| Formula | Space group | Functional | Result |
|---|---|---|---|
| tetragonal HoTi2Ga4 | I4/mmm, No. 139 | r2SCAN | largest spin moment within a sphere without 4f moments 0.75 μB |
| rhombohedral La2PS | R-3m, No. 166 | r2SCAN+rVV10 | interband ε2 (0.5 eV) 1.5; interband ε2 (0.75 eV) 0.75; interband ε2 (1 eV) 0.34; interband ε2 (1.25 eV) 0.18; interband ε2 (1.5 eV) 0.17; interband ε2 (2 eV) 0.54 |
| tetragonal ZnCrN2 | I-42d, No. 122 | r2SCAN | absorption of a small sphere in water (400 to 700 nm) 14 μm²/μm³; absorption of a small sphere in water (700 to 1350 nm) 5.0 μm²/μm³ |
| orthorhombic Ba3AcS4 | Cmmm, No. 65 | r2SCAN+rVV10 | formation energy -2.42 eV per atom |
| cubic Ca6Pb2N | Fm-3m, No. 225 | r2SCAN | mean Bader basin volume (Ca) 16.5 Å³; mean Bader basin volume (Pb) 60.1 Å³; mean Bader basin volume (N) 18.9 Å³ |
| monoclinic KCuSbI6 | C2, No. 5 | r2SCAN+U+rVV10 | formation energy -0.55 eV per atom |
| tetragonal NiGe4 | I4/mmm, No. 139 | r2SCAN | plasma frequency 7.39 eV; rms Fermi velocity 9.77 ×10⁵ m/s; resistivity times mean free path 9.21 ×10⁻¹⁶ Ω m²; lowest plasma frequency 6.82 eV; highest plasma frequency 7.66 eV; resistivity times mean free path along best axis 8.82 ×10⁻¹⁶ Ω m² |
| tetragonal Mg12In3Ga | P4/mmm, No. 123 | r2SCAN | mean Bader basin volume (Mg) 10.9 Å³; mean Bader basin volume (In) 55.2 Å³; mean Bader basin volume (Ga) 51.1 Å³ |
| orthorhombic PbPuO4 | Pbcm, No. 57 | r2SCAN+U | net magnetic moment 0.33 μB per atom |
| monoclinic Gd3ReO8 | P21/c, No. 14 | r2SCAN shifted to the HSE06 gap | onset of direct absorption at 1 per μm 3.14 eV; theoretical onset above band gap 0.11 eV; onset of direct absorption at 10 per μm 3.39 eV; direct absorption at 589 nm 0.00 per μm; efficiency of an ideal solar cell 0.5 μm thick by direct absorption 3.1 % |
| monoclinic Li4HfS4 | C2/m, No. 12 | r2SCAN | energy above hull 42 meV/atom; cohesive energy 4.34 eV/atom; density 3.24 g/cm³; formation energy with spin-orbit coupling -1.620 eV/atom |
| Sc2ZrPd3 | Cmmm | r2SCAN | resistivity times mean free path along worst axis 11.1 ×10⁻¹⁶ Ω m² |